Simulation summary

Calculations on the (1 1 0) cubic BAs surface (F4̄3m, no. 216) (6.8 Å thin film) with DFT-PBE yield an ionization potential of 5.2 eV.

With DFT-PBEsol, we obtain for the (112̄0) InAlN₂ surface (R3m, no. 160) (8.3 Å thin film) an ionization potential of 5.2 eV.

Calculations on the (112̄0) HgZnS₂ surface (R3m, no. 160) (7.9 Å thin film) with AM05 yield an ionization potential of 5.7 eV.

With DFT-r2SCAN, we obtain for the (100) surface of Y2O2Te (I4/mmm) (7.8 Å film) an ionization potential of 3.0 eV.

With DFT-r2SCAN, we obtain for the (112̄0) CdMgTe₂ surface (P3m1, no. 156) (9.1 Å thin film) an ionization potential of 5.9 eV.

With HSE06@PBE, we obtain for the (11-20) surface of wurtzite GaAs (P63mc) (4.0 Å film) an ionization potential of 5.9 eV. When GaAs (F-43m) is measured, the ionisation energy is 5.56 eV.

With DFT-PBE, we obtain for a (110) film of AlAs (approximately 14 Å thick) an ionization potential of 5.3 eV.

With PW91, we obtain for the (112̄0) wurtzite InN surface (P6₃mc, no. 186) (7.2 Å thin film) an ionization potential of 5.4 eV.

With PBE+D3(BJ), we obtain for a sheet of Sn₂S₃Se (Pm, no. 6) (3-layer-thick film) (remark: doubtful) an ionization potential of 6.2 eV.

Calculations on the (1 1 0) RbAuO surface (I4/mmm, no. 139) (14.0 Å thin film) with DFT (LDA) yield an ionization potential of 3.4 eV.

With optB86b-vdW, we obtain for the (0 0 1) orthorhombic CaBr₂ surface (10.8 Å thin film) an ionization potential of 6.6 eV.

Calculations on the (110) surface of rock-salt PbSe (Fm-3m) (17.5 Å film) with DFT-PBEsol yield an ionization potential of 4.7 eV.

Calculations on a sheet of WS₃ (P4/ncc, no. 130) (2-layer-thick film) with PBE+rVV10L yield an ionization potential of 5.8 eV.

Calculations on the (1 0 0) GeSiO₄ surface (P4̄2₁m, no. 113) (8.6 Å thin film) with DFT (LDA) yield an ionization potential of 8.7 eV.

Calculations on a sheet of O1-NiO₂ (2-layer-thick film) with HSEsol yield an ionization potential of 9.6 eV.

With DFT (LDA), we obtain for the (112̄0) Al₂PAs surface (R3m, no. 160) (3.9 Å thin film) an ionization potential of 6.0 eV.